{"compound": "LuAuGe", "space_group": "P63mc", "method": "PBEsol", "E_f [eV atom⁻¹]": -0.81}
{"compound": "Ga4PSb2As", "space_group": "Pm", "method": "MACE-MPA-0 (machine-learned potential)", "E_f [eV atom⁻¹]": -0.25}
{"compound": "K4CdNi3F12", "space_group": "R-3m", "method": "PBE+U", "E_f [eV atom⁻¹]": -2.66}
{"compound": "WTiSeTe3", "space_group": "P3m1", "method": "MACE-MPA-0 (machine-learned potential)", "remark": "doubtful: it includes the strain energy of another functional's geometry", "E_f [eV atom⁻¹]": -0.48}
{"compound": "Mg3ZnS2Se2", "space_group": "P3m1", "method": "PBEsol", "E_f [eV atom⁻¹]": -1.14}
{"compound": "PbSi5C4Ge2", "space_group": "P3m1", "method": "PBE", "remark": "doubtful: it includes the strain energy of another functional's geometry", "E_f [eV atom⁻¹]": 0.45}
{"compound": "CoNiGeSi", "space_group": "Pmm2", "method": "AM05", "E_f [eV atom⁻¹]": -0.39}
{"compound": "In3Ga2Sb5", "space_group": "R3m", "method": "PBEsol", "E_f [eV atom⁻¹]": -0.07}